Calculated properties

* rocksalt-structured AlN with substitutional Yb at a cation fraction of 16.7%, cell and ions relaxed to zero stress, single Al<sub>40</sub>Yb<sub>8</sub>N<sub>48</sub> SQS cell: r2SCAN+rVV10 effective coordination number of Al 5.7, mean bond length of Al 2.055 Å, effective coordination number of Yb 5.9, mean bond length of Yb 2.225 Å, effective coordination number of N 5.6, mean bond length of N 2.075 Å
* fluorine incorporated in place of oxygen in an amorphous InGaZnO<sub>4</sub> network quenched at 3 kelvin per picosecond, O site with Ga–O = 1.82 Å, Zn–O = 1.91 Å and In–O = 2.07 Å before defect formation: HSE06 (relaxed in HSE06) (remark: a learned potential made the glass; not checked against measurements; one site in one model; the ion has left its site, so it's more like an interstitial near a neutral vacancy; includes a lasting rearrangement of the glass) transition level below conduction band (+1/-1) -0.42 eV
* SiHI<sub>2</sub> bound to the silicon-terminated (10-11) face of hexagonal-phase MoSi<sub>2</sub>: rev-vdW-DF2 (remark: this method missed its lab check; the surface itself rearranges; an adsorbate has partly split; some starts fell apart, so it may be short-lived) formation energy (against HI(g), SiH4(g) and H2(g)) -2.74 eV
* Si nitride Si-N bond cleavage by HF<sub>2</sub>⁻ (Si(NH<sub>2</sub>)<sub>2</sub>(OH)-NHSiH<sub>3</sub> cluster, aqueous phase), extra explicit waters: 3, etchant: 1 M, mechanism: associative: PBE0-D3(BJ)/SMD//B3LYP-D4 (remark: this method missed its lab check) Gibbs energy of the reactant complex relative to the separated reactants (25 °C) 9.9 kJ/mol, Gibbs energy of the first transition state relative to the separated reactants (Si-F forms, 25 °C) 40.5 kJ/mol, Gibbs energy of the first intermediate relative to the separated reactants (adduct, 25 °C) -29.2 kJ/mol, Gibbs energy of the second intermediate relative to the separated reactants (adduct, 25 °C) 45.5 kJ/mol, Gibbs energy of the third intermediate relative to the separated reactants (adduct, 25 °C) 13.3 kJ/mol, Gibbs energy of the product complex relative to the separated reactants (25 °C) -39.4 kJ/mol
* amorphous In-Ga-Zn-O (In:Ga:Zn = 3:1:2), In atom (with a share of the trapped electrons; neighbours O at 2.11, 2.19, 2.27 and 2.34 Å; nearest metal Zn at 2.88 Å; 1.99 Å from the defect) at an O vacancy (charge 0; the missing O was bonded to 2 In and 2 Zn; nearest metals Zn at 1.7 Å, In at 2.0 Å, Zn at 2.3 Å, In at 2.5 Å and In at 3.2 Å): DFT-r2SCAN (remark: not checked against measurements; a learned potential made the glass; it may ionize in a larger cell; with the core hole its sign may differ) initial-state In 1s binding-energy shift (relative to its element's mean in the defect-free film) 0.27 eV, initial-state In 1s binding-energy shift (relative to the same atom without the defect) 0.26 eV
* wurtzite CdS, B<sub>i</sub>: r2SCAN+rVV10 with HSE06 band edges (remark: a lower state may be missing) highest stable charge 3 e, lowest stable charge 0.00 e
* InGaZnO4 (R3m) with Al on 25% of the Zn sites (3.1×10²¹ cm⁻³), crystal with Ga and Zn in separate layers, periodic array of neutral dopants, at the undoped r2SCAN lattice, no spin-orbit coupling: HSE06 on r2SCAN geometries (remark: this method missed its lab check) optical effective mass of the electrons 0.616 m_e, unscreened plasma energy 2.62 eV
* the reaction HCN* → CH* + N* on Co/Si-terminated CoSi(100): optB88-vdW//rev-vdW-DF2 (remark: not checked against measurements) reaction energy (each species adsorbed separately) 0.06 eV
* amorphous SiO<sub>2</sub> film surface with an areal OH density of 4.1/nm², reaction O-H* + RuO4 → O-RuO3(OH)* at a full inhibitor layer of acetic acid (bound by AcOH + OH* → C2H3O2* + H2O; 3.4 per nm²), less one molecule per cell,, 1.45 nm² supercell: r2SCAN+rVV10 (remark: one patch of a glass that a learned potential made; the slab has a lower form) reacting H-O distance at the transition state (shorter of two) 1.10 Å, reacting H-O distance at the transition state (longer of two) 1.36 Å, reacting Ru-O distance at the transition state 2.24 Å
* GaP (F-43m, no. 216), shear displacement of 1/2[1-10] across the (111) slip plane, on the shuffle plane, 3% out-of-plane compression, constant-stress work term included: DFT-r2SCAN slip vector length 3.855 Å
* the aqueous cleavage of the Si-O bond of Si(OH)3-OAl(OH)3⁻ (a cluster model of a silicate of Al) by acid hydrolysis with H3O⁺, 3 further explicit waters, etchant at 1 mol/L, associative path: ωB97M-V/SMD//B3LYP-D4 (remark: this method missed its lab check; the metal has fewer neighbors than in many solids, so may react far more easily than its film; the metal may hold too few waters; forms with a further bridge, which can be much lower, were left out) gas-phase electronic part of the Gibbs energy barrier at 25 °C 72.2 kJ/mol, continuum solvation part of the Gibbs energy barrier at 25 °C 15.2 kJ/mol, zero-point part of the Gibbs energy barrier at 25 °C -5.9 kJ/mol, thermal enthalpy part of the Gibbs energy barrier at 25 °C -4.0 kJ/mol, entropic (-TΔS) part of the Gibbs energy barrier at 25 °C 8.2 kJ/mol
* 4H-SiC (P6<sub>3</sub>mc, no. 186), Ni<sub>Si</sub>, at the h site of Si, total magnetic moment 3 μ_B for q = -1 and 2 μ_B for q = -2: DFT-HSE06 (remark: such barriers missed their lab check, and real ones can be far lower) Marcus capture barrier (electron capture at charge -1) 0.27 eV
* amorphous In-Ga-Zn-O (In:Ga:Zn = 1:2:1), In atom (bonded to 6 O; 2.47 Å from the defect) at interstitial H (charge -1; as a hydroxyl; nearest metals In at 2.5 Å, In at 2.6 Å, In at 2.6 Å, Ga at 2.9 Å and In at 3.0 Å): LAK on r2SCAN geometries (remark: such values missed their lab check, which had only other elements; a learned potential made the glass; it may ionize in a larger cell; metals trap two of the electrons, and in HSE06 such forms are almost never as stable as charge +1; includes a lasting rearrangement of the glass) quadrupole coupling C_Q of ¹¹⁵In -211 MHz
* polar orthorhombic (Pca21) Hf0.5Zr0.5O2 with Ca on 3.12% of the cation sites and compensating vacancies on 1.56% of the O sites, (111) film at -2% biaxial strain, one quasi-random Zr16Hf15CaO63 cell: r2SCAN+rVV10 mean Bader charge of Ca 1.57 e, mean Bader charge of Hf 2.72 e, mean Bader charge of Zr 2.68 e, mean Bader charge of O -1.35 e
* gas-phase reaction InMe2(NMe2) → InMe(NMe2) + Me: a collision-limit estimate on PBE0-D3(BJ) (remark: not checked against measurements) log10 of an upper bound on the high-pressure rate constant in s⁻¹ (200 °C) -10.3, log10 of an upper bound on the high-pressure rate constant in s⁻¹ (300 °C) -5.2, log10 of an upper bound on the high-pressure rate constant in s⁻¹ (400 °C) -1.7
* conversion of adsorbed AlH(CH<sub>3</sub>)<sub>2</sub>F and adsorbed IrF<sub>5</sub> into adsorbed Al(CH<sub>3</sub>)<sub>2</sub>F and adsorbed IrHF<sub>5</sub> on Al/Ir-terminated IrAl(110): harmonic transition-state theory on RPBE//rev-vdW-DF2 (remark: a bond is so stretched that an adsorbate may be little more than its pieces; only an estimate, as no saddle converged) log10 of the forward rate constant in s⁻¹ (200 °C, per site at unit coverages) 2.9, log10 of the forward rate constant in s⁻¹ (300 °C, per site at unit coverages) 4.6, log10 of the forward rate constant in s⁻¹ (400 °C, per site at unit coverages) 5.8
* bare Si(100) slab with p(2×2) dimer buckling, C atom (bonded to 2 F and C, and to Si of the surface; one of 2 alike) of intact adsorbed hexafluorobutadiene, coverage 0.85 × 10¹⁴ cm⁻²: PBEsol ΔSCF on r2SCAN+rVV10 geometries (remark: its lab check passed, but had no case like this) core-level C 1s binding energy (from the vacuum level of the adsorbate-free surface, calibrated to one measured line) 293.01 eV
* polar orthorhombic ZrO<sub>2</sub>, Co<sub>i</sub>: DFT-r2SCAN (remark: this charge state isn't settled) distance from the Co atom to its nearest neighbour, O (charge +2) 1.86 Å
* SiCl* → Cl* + Si* on the Si-terminated C54-TiSi<sub>2</sub>(111) surface: RPBE//rev-vdW-DF2 (remark: not checked against measurements; the surface itself rearranges) reaction energy (each species adsorbed separately) 0.04 eV
* Ru (Fm-3m), Be on Ru's site at the intrinsic stacking fault on (111): PBEsol on rescaled r2SCAN geometries (VASP) (remark: not checked against measurements) segregation energy (on the site nearest the fault plane, negative if bound) 0.121 eV, segregation energy (on the lowest site near the fault, negative if bound) -0.066 eV
* CF<sub>2</sub>ICF<sub>2</sub> + F⁺ + 2e⁻ channel in the electron ionization of gas-phase C<sub>2</sub>F<sub>5</sub>I, parent molecule: pentafluoroiodoethane: ωB97M-V//ωB97X-D3(BJ) thermochemical threshold energy at 0 K 22.69 eV
* α-Ga2O3 (R-3c), As on Ga's site, charge +2, no free-carrier scattering, 1e20 defects/cm³, 300 K, relaxation-time approximation: r2SCAN + T-matrix and Boltzmann transport (remark: this method missed its lab check on dopants that give free carriers; the defect's scattering is probably a little low) phonon frequency (below which 50% of the heat is carried) 2.5 THz, phonon mean free path (below which 50% of the heat is carried) 69 nm
* the gas-phase silylation PtCl2(CO)2 + SiH4 → Pt(SiH3)Cl(CO)2 + HCl: ωB97X-D3(BJ) reaction entropy at 298 K and 1 bar 15.0 J/(mol K), zero-point contribution to the reaction enthalpy -2.5 kJ/mol
* gaseous WH2Cl, name: chlorodihydridotungsten: ωB97M-V//ωB97X-D3(BJ) ground-state spin multiplicity 4